Simulation summary

When Sr2CdSb2 (space group Cmc21) is calculated with HSE06 hybrid DFT, the calculated smallest direct gap is 1.272 eV.